Simulation summary

Crystal & Space group & Case & Theory & B-O bond distance at the defect in the 104-site cell with one k-point [angstrom] & Minimum F-Be bond distance at the defect in the 104-site cell with one k-point [angstrom] & net integrated spin magnetization [μB] \\
\hline
wurtzite BeO & P63mc & B on Be's site next to F on O's site, charge -2, C1 symmetry & r2SCAN & 1.462 & 1.493 & 0 \\